DFT results

| formula | case | functional | remark | result |
|---|---|---|---|---|
| hydroxylated anatase TiO2 (001) facet with 4.7 singly coordinated OH groups per nm² | surface Ti atom (bonded to 4 O, and to O of the adsorbate; 1.5 Å below the adsorbate-free surface's top heavy atom) beside the adsorbed product of the step OH* + tBuOH → OtBu* + H2O, surface coverage 0.78 nm⁻² | r2SCAN ΔSCF on r2SCAN+rVV10 geometries | the real surface's full reconstruction is left out; its calibration, in a metal, may not carry over; the product may have lower forms; less sure for a transition metal in a compound | Ti 2p3/2 core-level binding energy (CLBE, from the surface's pre-adsorption vacuum level, aligned to one measured peak) 463.13 eV |
| bare (100) face of TiN | surface Ti atom (bonded to 5 N, and to I of the adsorbate; 0.1 Å below the adsorbate-free surface's top heavy atom) beside intact adsorbed HI, surface coverage 0.86 nm⁻² | PBEsol ΔSCF on r2SCAN+rVV10 geometries | its lab check passed, but had no case like this; its calibration, in a metal, may not carry over; at best metastable, as a reacted form is lower | Ti 2p3/2 binding energy (referenced to the Fermi level, calibrated to one measured line) 454.80 eV |
| hydroxylated bixbyite Y2O3(111) surface with 3.1 bridging OH groups per nm² | Ti atom (in Cl3Ti; bonded to 3 Cl, and to 2 O of the surface) of the adsorbed product of the step O-H* + TiCl4 → O-TiCl3* + HCl, surface coverage 0.52 nm⁻² | PBEsol ΔSCF on r2SCAN+rVV10 geometries | its lab check passed, but had no case like this; its calibration, in a metal, may not carry over; the product may have lower forms; less sure, as electrons probably drifted into a level that the hole pulls down; less sure for a transition metal in a compound | Ti 2p3/2 core-level binding energy (CLBE, from the surface's pre-adsorption vacuum level, aligned to one measured peak) 460.50 eV |
| clean (001)-oriented C54 TiSi2 surface | surface Ti atom (bonded to 8 Si, and to F of the adsorbate; level with the adsorbate-free surface's top heavy atom) beside intact adsorbed CF3, surface coverage 0.64 nm⁻² | PBEsol ΔSCF on r2SCAN+rVV10 geometries | its lab check passed, but had no case like this; the thin slab distorts; the surface is metastable, as it has a lower form; its calibration, in a metal, may not carry over | Ti 2p3/2 binding energy (referenced to the Fermi level, calibrated to one measured line) 453.91 eV |
| Si(100)-(2×1), with one OH and one H on each dimer, and every OH on the same side of the row | Ti atom (bonded to 4 I, and to O of the surface) of intact adsorbed TiI4, coverage 0.85 per nm² | r2SCAN ΔSCF on r2SCAN+rVV10 geometries | its lab check passed, but had no case like this; the surface is metastable, as it has a lower form; its calibration, in a metal, may not carry over; less sure, as electrons probably drifted into a level that the hole pulls down; less sure for a transition metal in a compound | Ti 2p3/2 core-level binding energy (CLBE, from the surface's pre-adsorption vacuum level, aligned to one measured peak) 460.91 eV |
| Ir(111) with one fcc-bound O atom per four top-layer Ir atoms (2×2 periodicity) | Ti atom (bonded to 4 O, and to O of the surface) of intact adsorbed Ti(OMe)4, surface coverage 0.98 nm⁻² | RPBE ΔSCF on r2SCAN+rVV10 geometries | its lab check passed, but had no case like this; its calibration, in a metal, may not carry over; a bond of the surface opens; less sure for a transition metal in a compound | Ti 2p3/2 binding energy (referenced to the Fermi level, calibrated to one measured line) 455.72 eV |
| hydroxylated bixbyite In2O3(111) surface with 3.4 bridging OH groups per nm² | Ti atom (in C6H18N3Ti; bonded to 3 N, and to O of the surface) of the adsorbed product of the step O-H* + Ti(NMe2)4 → O-Ti(NMe2)3* + HNMe2, surface coverage 0.56 nm⁻² | r2SCAN ΔSCF on r2SCAN+rVV10 geometries | its lab check passed, but had no case like this; its calibration, in a metal, may not carry over; the product may have lower forms; less sure for a transition metal in a compound | Ti 2p3/2 core-level binding energy (CLBE, from the surface's pre-adsorption vacuum level, aligned to one measured peak) 460.46 eV |
| a-HfO2 between two TiN(001) contacts | Ti atom (bonded to 5 N at 1.98 to 2.17 Å and 1 F at 2.03 Å; bonded to the added F; in the electrode's outer plane) at interstitial F (1.7 Å into the amorphous HfO2 from the electrode's outer plane) in a stack | r2SCAN ΔSCF | atoms' shifts narrowly missed their lab check; one small model of the interface; the stack has a lower, rebuilt form; includes a wider rearrangement of the stack; atoms move off their sites | Ti 2p3/2 BE (vs. EF, calibrated to one measured line) 455.10 eV; Ti 2p binding energy shift with respect to the average peak position within the electrode without the defect -0.08 eV |
| bare Ti(0001) slab | surface Ti atom (bonded to H and 9 Ti; level with the adsorbate-free surface's top heavy atom; one of 2 alike) beside the adsorbed product of the step H2O → OH* + H* (H2O dissociates at a bond to H), surface coverage 0.84 nm⁻² | r2SCAN ΔSCF on r2SCAN+rVV10 geometries | its lab check passed, but had no case like this; the product may have lower forms | Ti 2p3/2 binding energy (referenced to the Fermi level, calibrated to one measured line) 453.73 eV; Ti 2p3/2 core-level shift with respect to the substrate line 0.00 eV; initial-state Ti 2p3/2 chemical shift referenced to the substrate signal 0.15 eV; final-state contribution to the Ti 2p3/2 core-level shift relative to the substrate peak -0.15 eV |
| metal-insulator-metal stack (amorphous SiO2, Mo(110) electrodes, O excess of 1.8 atoms/nm²) | added Ti atom (bonded to 3 O at 1.88 to 2.04 Å and 2 Mo at 2.59 to 3.51 Å; 2.5 Å into the amorphous SiO2 from the electrode's outer plane) at Ti on Si's site (2.5 Å into the amorphous SiO2 from the electrode's outer plane) in a stack | r2SCAN ΔSCF | atoms' shifts narrowly missed their lab check; one small model of the interface; the stack has a lower, rebuilt form; includes a wider rearrangement of the stack; a final state screened by an electron from the metal, up to 1 eV under the poorly screened one; the oxide's binding energies are probably too high | Ti 2p3/2 BE (vs. EF, calibrated to one measured line) 455.41 eV |
| amorphous SiO2 between TiN(001) electrodes with 1.7 more O per nm² | Ti atom (bonded to 5 N at 2.05 to 2.19 Å and 1 O at 2.17 Å; bonded to the added O; 4.2 Å into the electrode from the electrode's outer plane) at O on N's site (4.2 Å into the electrode from the electrode's outer plane) in a stack | r2SCAN ΔSCF | atoms' shifts narrowly missed their lab check; one small model of the interface | Ti 2p3/2 BE (vs. EF, calibrated to one measured line) 454.97 eV; Ti 2p binding energy shift with respect to the average peak position within the electrode without the defect -0.13 eV |
| bare (110) face of GaAs | Ti atom (in C6H18N3Ti; bonded to 3 N, and to As of the surface) of the adsorbed product of the step Ti(NMe2)4 → Ti(NMe2)3* + NMe2*, surface coverage 0.74 nm⁻² | PBEsol ΔSCF on r2SCAN+rVV10 geometries | its lab check passed, but had no case like this; its calibration, in a metal, may not carry over; the product may have lower forms; less sure, as electrons probably drifted into a level that the hole pulls down; less sure for a transition metal in a compound | Ti 2p3/2 core-level binding energy (CLBE, from the surface's pre-adsorption vacuum level, aligned to one measured peak) 460.40 eV |